Calculated properties

Within DFT-r2SCAN, AlInMg4Pd2 (P-6m2, no. 187) is found to have a shortest Pd–Al distance of 2.61 angstrom, a shortest Pd–In distance of 2.61 angstrom and a shortest Mg–Pd distance of 2.79 angstrom.

AuNaTe3Th (Cmcm, no. 63) was studied in r2SCAN+rVV10, where its shortest Au–Te distance equals 2.76 angstrom, its shortest Th–Te distance equals 3.14 angstrom and its shortest Na–Te distance equals 3.30 angstrom.

Cl9Cs3Pu2Sr (P-3m1, no. 164) was studied in r2SCAN+rVV10, where its shortest Pu–Cl distance equals 2.79 angstrom, its shortest Sr–Cl distance equals 2.81 angstrom and its shortest Cs–Cl distance equals 3.92 angstrom.

Within r2SCAN+U, Li3V2F8 (P21/c) is found to have a shortest Li–F distance of 1.86 angstrom and a shortest V–F distance of 1.95 angstrom.